DFT results

diamond cubic elemental silicon, S_Si-Pt_Si associate, charge 0, spin 1, about C3v symmetry, nucleus: Si with 4 Si at 2.35 to 2.36 Å, 5.81 Å from the atom with the most spin, mean of 3 alike by HSE (remark: the ground state is unsure; sensitive to the k-mesh; the isotropic part lacks core polarization) -> principal ²⁹Si hyperfine value (smallest in size) -5.28 MHz, principal ²⁹Si hyperfine value (middle in size) -5.33 MHz, principal ²⁹Si hyperfine value (largest in size) -6.80 MHz